First-principles data

Within PBEsol, Ba1 Sr4 Zn1 in P4/mmm, no. 123 is found to have an energy of formation of -0.03 eV/atom.